Computed values

LDA gives Ti2MoAl (space group Fm-3m) a formation energy of -0.3 eV/atom.